HSE06 (relaxed in HSE06) gives interstitial O in amorphous In-Zn oxide (In:Zn = 1:5) (remark: a learned potential made the glass; not checked against measurements, and a related check on crystals missed) a standard deviation over sites of the transition level above valence band (0/-1) of 0.31 eV.